Simulation summary

Within HSE06, spinel Co$_{3}$S$_{4}$ is found to have a formation energy of -0.62 eV per atom. Experiment gives Co3S4 (Fd-3m) a formation enthalpy of -359 kJ/mol, or -0.5315 eV/atom (cubic, 298 K).